Calculated properties

Fm-3m Cu(111) on P-3m1 BaMg2P2(0001) / r²SCAN+rVV10 / shortest distance across 2.44 Å / interface dipole 1.95 eV